First-principles data

Calculations on Bi2Ir2O7 [Fd-3m] (+0.75% biaxial strain in the (111) plane) with PBEsol yield a density of states within about 0.4 eV of the Fermi energy of 0.344 states/eV per atom, an energy relative to the unstrained structure of 1.323 meV/atom and an average in-plane stress (tensile positive) of 2.514 GPa.